First-principles data

| compound | symmetry | system | functional | result |
|---|---|---|---|---|
| orthorhombic Pd3Cu | Cmmm, #65 | biaxially strained by +0.8% in the (001) plane | DFT-PBEsol | longest center-to-vertex distance in the Cu coordination polyhedron 2.714 Å; (001) out-of-plane strain -0.690 % |
| triclinic ReSSe | P-1, #2 | - | PBE+D3(BJ) | cell length a 6.463 Å; cell parameter along the b axis 6.564 Å; lattice parameter c 6.937 Å; crystallographic density Dx 8.656 g/cm3; average nearest-neighbour interatomic distance 2.414 Å; shortest center-to-vertex distance in the Se coordination polyhedron 2.472 Å |
| hexagonal Li8SiO6 | P63cm, #185 | under +4.5% shear between [11-20] and [1-100] | DFT-PBEsol | average nearest-neighbour interatomic distance 1.829 Å; shortest center-to-vertex distance in the O coordination polyhedron 1.641 Å; longest center-to-vertex distance in the O coordination polyhedron 2.034 Å |
| YSr2TaO6 | P4/mmm | at 12 GPa | DFT-PBE | cell length a 4.106 Å; lattice parameter c 8.208 Å; crystallographic density Dx 6.493 g/cm3; average nearest-neighbour interatomic distance 2.152 Å; mean bond length between the Sr site and its 12 nearest neighbours 2.912 Å |